DFT results

With detailed balance with unit sticking on optB88-vdW//rev-vdW-DF2, we obtain for H2O adsorbed on the Ir(111) surface (remark: the same calculation in rev-vdW-DF2 missed its lab check on binding energies) a log10 k_des (s⁻¹) at 200 °C of 10.1, a log10 k_des (s⁻¹) at 300 °C of 10.9 and a log10 k_des (s⁻¹) at 400 °C of 11.4.
Calculations on the reaction MeOH → OMe* + H* (dissociative adsorption) on bare α-quartz SiO2(0001), closed by siloxane bridges (1.44 nm² cell) with HSE06-D3(BJ)//r²SCAN+rVV10 with a CCSD(T) cluster correction (remark: r2SCAN+rVV10 missed its lab check on barriers; a higher saddle may lie on the way; may be largely strain; the saddle covers only part of the step; the saddle may be that of another motion) yield a ΔE‡ relative to the adsorbed reactants of 1.84 eV and a saddle-point energy relative to the reactant asymptote of 1.59 eV.
With ωB97M-V/SMD//B3LYP-D4 with 12 explicit outer waters, we obtain for [B(C4H4O6)(OH)2]- in aqueous media (tetrahedral, singlet, ligand bound by 1 alcohol O and 1 carboxyl O, protonated at alcohol O and carboxyl O; ligand, in any protonation state: L-tartrate) an intrinsic atomic orbital charge summed over the explicit outer waters of -0.20 e.
Calculations on CH2C(CH)O adsorbed on the Ru(10-11) surface with rev-vdW-DF2 (remark: this method missed its lab check) yield a formation energy (gas-phase references: CH4, H2O, H2) of 2.32 eV.
With PBE0-D3(BJ)//ωB97X-D3(BJ), we obtain for the process MoCl2I(g) + e⁻ → MoClI(g) + Cl⁺(g) + 2e⁻ (remark: not checked against measurements) a 0 K thermochemical limit for the reaction of 16.88 eV.
Calculations on an AlPd(201) slab (P213) (outer planes as cut: Pd/Pd/Al/Al at depths of 0.0/0.2/0.4/0.7 Å) with rev-vdW-DF2 (remark: not checked against measurements) yield a workfunction of 4.31 eV.
With HSE06, we obtain for wurtzite BeO containing 16.7 at.% magnesium relative to total cations (stress-free, Be40Mg8O48 SQS supercell, one configuration) (remark: not checked against measurements) a kt² of 3.1 %.
Calculations on a two-atom system of uncharged C and Cr in free space (positive sign corresponds to δ+ on Cr, lowest electronic state obtained) with scalar-relativistic r²SCAN yield a dipole moment at a separation of 0.35 Å of 1.38 D, a dipole moment at a separation of 0.4 Å of 0.77 D, a dipole moment at a separation of 0.45 Å of 0.48 D, a dipole moment at a separation of 0.5 Å of -3.20 D, a dipole moment at a separation of 0.6 Å of -3.58 D and a dipole moment at a separation of 0.7 Å of -2.11 D.
Calculations on gaseous SiCl2(PMe3) (name: dichloro(trimethylphosphine)silicon) with ωB97X-D3(BJ) yield a centre-to-ligand Si–Cl distance of 2.157 Å, a distance between the silicon and phosphorus atoms of 2.331 Å, a Cl–Si–Cl angle of 101 deg and a θ(Cl–Si–P) of 89 deg.
Calculations on Ta(NH)Br4(ads) → TaNBr4(ads) + H(ads) on ε-TaN(10-11) (N termination) with rev-vdW-DF2 (remark: this method puts whole depositions too far uphill) yield a reaction energy at infinite separation of the adsorbed species of -0.89 eV.
Calculations on the gas-phase dissociative ionization e⁻ + MoBr2(CO)3 → MoBr(CO)3⁺ + Br + 2 e⁻ with PBE0-D3(BJ)//ωB97X-D3(BJ) (remark: not checked against measurements; a ground state's spin is unsure) yield a 0 K thermochemical limit for the reaction of 10.94 eV.
With r²SCAN on r²SCAN+rVV10 geometries, we obtain for a surface N atom (bonded to H and Si, and to C of the adsorbate; 0.4 Å below the adsorbate-free surface's top heavy atom) beside reacted CO (inserted into a surface Si-N bond) on NH2/NH-terminated a-Si3N4 (4.3 NH2 nm⁻², 4.3 NH nm⁻²) (adsorbed at an areal density of 0.86/nm²) (remark: one small patch, and a learned potential made the glass; the surface is metastable, as it has a lower form; other products may be lower) a ground-state Bader charge of N of -1.60 e and a final-state Bader charge of N, including the core-hole charge of -1.37 e.
Calculations on an antiparallel bilayer of HfSe2 in AbC AcB stacking (sites lettered from the bottom, anions in capitals, doped by two symmetric gates, carriers at 300 K, atoms held fixed) with r²SCAN+rVV10 (remark: not checked against measurements) yield a fractional carrier population of layer 1 from the bottom at a p-type doping of 3×10¹³ cm⁻² of 0.55, a fractional carrier population of layer 2 from the bottom at a p-type doping of 3×10¹³ cm⁻² of 0.45, a fractional carrier population of layer 1 from the bottom at a p-type doping of 1×10¹³ cm⁻² of 0.61, a fractional carrier population of layer 2 from the bottom at a p-type doping of 1×10¹³ cm⁻² of 0.39, a fractional carrier population of layer 1 from the bottom at a p-type doping of 0.3×10¹³ cm⁻² of 0.70 and a fractional carrier population of layer 2 from the bottom at a p-type doping of 0.3×10¹³ cm⁻² of 0.30.
Calculations on Al(CH3)Cl* dissociation to Al(CH3)* + Cl* at the (111) surface of copper with rev-vdW-DF2 (remark: this method missed its lab check; the saddle has no imaginary mode on a rigid slab) yield a forward barrier E_a,fwd, referenced to the adsorbed reactant of 0.26 eV.
Calculations on P21/c HfO2 with 6.25% of the cations replaced by Gd, charge-balanced by O vacancies at 1.56% site concentration (Hf30Gd2O63 SQS supercell, one configuration, matched to the polar phase's (111) plane at +3% biaxial strain, own lowest-energy orientation) with r²SCAN+rVV10 yield a volume per cation of 34.12 Å3 and an average in-plane stress (positive = tensile, negative = compressive) of -0.3 GPa.
Calculations on the reaction Ti(N(CH3)2)2(Cp)* → Ti(N(CH3)2)(Cp)* + N(CH3)2* on Al-terminated Al3Ti(110) with harmonic transition-state theory on rev-vdW-DF2 (remark: this method missed its lab check on barriers) yield a log10 of the forward rate constant in s⁻¹ at 200 °C of 7.8, a log10 of the forward rate constant in s⁻¹ at 300 °C of 8.8, a log10 of the forward rate constant in s⁻¹ at 400 °C of 9.5 and a log10 k_b (s⁻¹ per site, unit coverages) at 300 °C of 3.6.